Simulation summary

## Sc₄Au₄Te₇Se (R3m)
MN15-L results
average electron effective mass: 0.36 m₀

## stibnite Sb₂S₃ (Pnma), +0.75% shear strain between [001] and [010]
DFT-LDA results
average electron effective mass: 0.40 m₀